monoclinic Cu₅Si₂S₇ (space group Cc, no. 9) was studied in r²SCAN, where its bulk modulus equals 87 GPa. Cs2LiAlCl6 (space group Fm-3m) was studied in r²SCAN, where its bulk modulus equals 25 GPa.